Computed values

Compound  Symmetry  Case  Theory  Remark  Work function φ [eV]
PdAu2Al6  Immm  (100) surface, 4.2 Å film  SG4  -  4.52
rhombohedral Al4NiPt2(10-10) surface  R-3m  6.0 Å thin film  DFT-PBEsol  -  4.34
Ni9Pt2Mn  -  (0001) film, ≈12-Å-thick layer, film plane {111} in the underlying cubic frame  DFT-PBEsol  -  5.25
TaRh2  -  (001) film, about 12 Å thick, with Co for the outermost Rh  DFT (r2SCAN)  -  3.91
tetragonal IrZrBa(100) surface  P4/nmm  7.0 Å thin film  DFT (r2SCAN)  -  2.80
HfZrCoSi2  I-4m2  (100) surface, 3.8 Å film  hybrid DFT (HSE06)  doubtful  3.59
RuNi8  I4/mmm  (100) surface, 11.2 Å film  DFT-PBEsol  -  4.79
orthorhombic CrMo3C4(100) surface  Imm2  4.3 Å thin film  BLYP  -  3.74